Computed values

According to r2SCAN+rVV10, the CdSrCs4Te4 (010) surface (space group I222) has an ionization potential (IP) of 3.91 eV. According to r2SCAN meta-GGA, the (11-20) surface of In3SnGeSbAs2 (space group R3m) has an ionization potential (IP) of 4.81 eV. At the r2SCAN+rVV10 level, the (0001) face of chromium thiobromide (CrSBr) (space group P-3m1) shows an ionization potential (IP) of 5.08 eV. According to r2SCAN+rVV10, the (111) surface of MgTi2Te4 (space group Fd-3m) has an ionization potential (IP) of 5.05 eV. According to r2SCAN meta-GGA, the (001) surface of NaRaP (space group Pnma) has an ionization potential (IP) of 2.17 eV. According to r2SCAN meta-GGA, the Zr3Fe3Mn2Y4Sr4O24 (001) surface (space group P2_1/c) has an ionization potential (IP) of 5.42 eV. According to r2SCAN+rVV10, the (100) face of magnesium telluride (MgTe) (space group I-43m) has an ionization potential (IP) of 6.08 eV. According to r2SCAN+rVV10, the MnLiAs (110) surface (space group F-43m) has an ionization potential (IP) of 4.54 eV. According to r2SCAN meta-GGA, the NiAs-type vanadium monotelluride (10-12) surface (space group P6_3/mmc) has an ionization potential (IP) of 4.24 eV. According to r2SCAN+rVV10, the double perovskite EuNaCs2F6 (110) surface has an ionization potential (IP) of 6.17 eV. According to r2SCAN meta-GGA, the MnAg2CO2F6 (20-1) surface (space group C2/m) has an ionization potential (IP) of 7.08 eV. According to r2SCAN+rVV10, the BNO4 (101) surface (space group P2_1) has an ionization potential (IP) of 8.04 eV. According to r2SCAN meta-GGA, the SiNCl (010) surface (space group Pca2_1) has an ionization potential (IP) of 7.72 eV. At the r2SCAN meta-GGA level, the ReMgO3 (001) surface (space group P-1) shows an ionization potential (IP) of 3.09 eV. According to r2SCAN meta-GGA, the (10-11) surface of BaRu2O6 (space group P-31m) has an ionization potential (IP) of 5.38 eV. According to r2SCAN meta-GGA, the orthorhombic calcium dichloride (110) surface (space group Pnnm) has an ionization potential (IP) of 7.95 eV.